Calculated properties

TeSe8 in P1
functional: DFT-PBE
heat of formation: 0.0 eV per atom

ScCuSi in P-62m, (10-10) surface, 16.4 Å film
functional: DFT-r2SCAN
remark: doubtful: it includes the strain energy of another functional's geometry
surface formation energy: 1.9 J/m2

In2GaAl3P3As3 (010) in Cm, 12.1 Å film
functional: DFT-PBEsol
surface formation energy: 0.8 J/m2

ordered GaSb0.25P0.75 in P-43m
functional: DFT-PBE
cell parameter a: 5.685 Å